First-principles data

When NaNiP (P4/nmm, tetragonal) is calculated with r2SCAN+rVV10, the net moment is 0.00 μB/atom. We ran hybrid DFT (HSE06) on NbO2Cl (P21/m) and found that its theoretical band gap is 3.90 eV. We ran DFT (r2SCAN) on Rb<sub>3</sub>AlS<sub>3</sub> (C2/m, monoclinic) and found that its density is 2.85 g/cm³, its energy above competing phases is -41 meV/atom and its cohesive energy is 3.58 eV/atom. When MgSb2F12 (R-3) is calculated with r2SCAN+rVV10, the energy of formation is -2.79 eV/atom.